* CsGaSe2 (space group C2/c): optB86b-vdW (remark: doubtful: it includes the strain energy of another functional's geometry) formation enthalpy -1.00 eV per atom
* Ti2Al3 (space group C2/m, No. 12): HSE06 formation enthalpy -0.34 eV per atom
* KTlPb2Br6 (space group R3, No. 146): GGA-PBEsol formation enthalpy -1.17 eV per atom
* AgGa2Ge (space group P4/mmm, No. 123): GGA-PBEsol formation enthalpy 0.10 eV per atom
* ordered Ca0.5Sr1.5Zn (space group P4mm, No. 99): LDA formation enthalpy -0.13 eV per atom
* ZrTiZn (space group P4/nmm): GGA-PBEsol formation enthalpy -0.16 eV per atom
* VNi (space group P4/mmm, No. 123): GGA-PBEsol formation enthalpy -0.20 eV per atom
* CaTlInBr4 (space group Cm): rVV10 (remark: doubtful: it includes the strain energy of another functional's geometry) formation enthalpy -1.55 eV per atom